Calculations on GeSiN2O (space group Cm, No. 8) (biaxially strained by -1.5% in the (001) plane) with MACE-MPA-0 (machine-learned potential) yield an energy relative to the unstrained structure of 5.294 meV atom⁻¹ and an average in-plane stress (σxx + σyy)/2 (tensile > 0) of -4.303 GPa.